## InGaZnO4 in the amorphous state, O atom (neighbours Ga at 1.85 Å (which has 3 O), Ga at 1.89 Å (4 O), In at 2.13 Å (6 O); 3.24 Å from the defect) at an O vacancy (charge +1; the missing O was bonded to 2 Ga and 1 Zn; nearest metals Ga at 2.3 Å, Zn at 2.7 Å, Ga at 3.2 Å, Ga at 3.3 Å and Zn at 3.5 Å)
HSE06 on r²SCAN geometries results
remark: a learned potential made the glass; this form is never the stable one in HSE06
s-like net spin within the atom's PAW radius: 0.006 electrons
p component of the local spin magnetization in the PAW sphere: 0.051 electrons